At the r2SCAN+rVV10 with HSE06 band edges level, the cubic MgAl2O4(110)/tetragonal AlGaAs2(112) [zincblende (110)] interface shows an E_v(MgAl2O4) - E_v(AlGaAs2) of -3.91 eV and an E_c(MgAl2O4) - E_c(AlGaAs2) of 1.61 eV. At the r2SCAN+rVV10 with HSE06 band edges level, F-43m GaSb(110) on R-3c AlF3(11-20) shows an E_v(GaSb) - E_v(AlF3) of 7.73 eV and an E_c(GaSb) - E_c(AlF3) of -2.40 eV.